Q: What does HSE06 give for Cd2MnNiO4 (P3m1) (1 + 1 superlattice) (remark: not the ground state)?
A: The magnetization M is 0.9 μ_B/atom.

Task: estimate the PW91 result for Mg2ZnCuO4 (P-6m2) (1 + 1 superlattice).
Answer: magnetization M 0.1 μ_B/atom